r2SCAN meta-GGA predicts that AsB$_4$P$_3$ in No. 186 has a heat of formation of -0.38 eV/atom.